Calculated properties

lithium nickel silicide Li$_2$NiSi in F$\bar{4}$3m, (331) facet, non-spin-polarized by r2SCAN → surface energy 1.03 J/m²
TlI2 in P21/c, (10-4) surface by r2SCAN+rVV10 → surface energy 0.20 J/m²
(111)-oriented HfTaO$_3$N surface in P2$_1$ by r2SCAN → surface energy 1.50 J/m²
barium scandium oxide Ba$_4$ScO$_4$ in I4/m, (211) facet by PBEsol → surface energy 0.38 J/m²
CsV3O8 in P21/m, (102) surface by r2SCAN+U → surface energy 0.30 J/m²
SF4 in Fdd2, (010) surface by r2SCAN+rVV10 → surface energy 0.08 J/m²
(001)-oriented TiSiTe surface in I4/mmm by r2SCAN+rVV10 → surface energy 0.22 J/m²
platinum telluride PtTe$_4$ in P4/m, (130) facet by r2SCAN+rVV10 (remark: perhaps lowered by a distortion) → surface energy 0.30 J/m²
yttrium nickel silicide YNiSi$_2$ in Cmcm, (110) facet, non-spin-polarized by r2SCAN → surface energy 1.55 J/m²
lanthanum manganese boride LaMnB$_4$ in Cmmm, (021) facet by r2SCAN → surface energy 1.74 J/m²
magnesium tin telluride Mg$_2$SnTe$_4$ in I$\bar{4}$, (114) facet by r2SCAN+rVV10 (remark: may be polar) → surface energy 0.54 J/m²
(130)-oriented Ag$_2$AuGe$_2$Si$_3$P$_6$ surface in Cm by r2SCAN (remark: perhaps lowered by a distortion) → surface energy 1.00 J/m²
(102)-oriented intermetallic MnCo$_2$Ga$_4$ surface in P4/mmm by r2SCAN → surface energy 1.64 J/m²
OsBeGe in P4/nmm, (113) surface by r2SCAN → surface energy 1.72 J/m²
Ca2SnO4 in Pbam, (011) surface by r2SCAN → surface energy 1.38 J/m²
calcium tin telluride Ca$_4$SnTe$_5$ in R$\bar{3}$m, (10$\bar{1}$7) facet by r2SCAN+rVV10 → surface energy 0.47 J/m²
(001)-oriented ordered Tc$_3$Ge$_{0.5}$Si$_{0.5}$ surface in P4/mmm by PBEsol → surface energy 2.10 J/m²
(110)-oriented columbite calcium metaniobate surface by r2SCAN → surface energy 1.01 J/m²
(311)-oriented intermetallic AuCd$_2$Zn surface in Fm$\bar{3}$m by r2SCAN (remark: perhaps lowered by a distortion) → surface energy 0.38 J/m²
(110)-oriented ordered KIn$_{0.5}$Al$_{0.5}$Sn$_2$ surface in Cc by r2SCAN+rVV10 (remark: may be polar) → surface energy 0.66 J/m²
SrNiH3 in Pm-3m, (211) surface, no spin by r2SCAN → surface energy 0.74 J/m²
(230)-oriented HgAl$_2$SiAs$_4$ surface in Pmn2$_1$ by r2SCAN → surface energy 0.57 J/m²
(103)-oriented intermetallic NiZnAl$_4$ surface in P4/mmm, non-spin-polarized by r2SCAN → surface energy 0.96 J/m²
Li₂AuAlAs₂(110) surface in #33 by r2SCAN → surface energy 0.58 J/m²
vanadium molybdenum carbide V$_3$Mo$_3$C$_5$ in Cm, (10$\bar{1}$) facet by r2SCAN → surface energy 1.75 J/m²
barium germanide Ba$_2$Ge in P$\bar{6}$2m, (11$\bar{2}$1) facet by r2SCAN → surface energy 0.50 J/m²
(12$\bar{3}$0)-oriented intermetallic SrAuHg$_4$ surface in P$\bar{6}$ by r2SCAN → surface energy 0.40 J/m²
barium lutetium tantalum sulfide Ba$_2$LuTaS$_6$ in P2$_1$/c, (010) facet by r2SCAN → surface energy 0.57 J/m²
NaFeS2 in C2/c, (130) surface by r2SCAN → surface energy 0.22 J/m²
potassium thallium sulfide KTlS in Pnma, (100) facet by PBEsol → surface energy 0.24 J/m²
(100)-oriented half-Heusler yttrium platinum antimonide surface by r2SCAN (remark: may be polar) → surface energy 1.27 J/m²
(100)-oriented dysprosium antimonide surface in Fm$\bar{3}$m by r2SCAN → surface energy 0.62 J/m²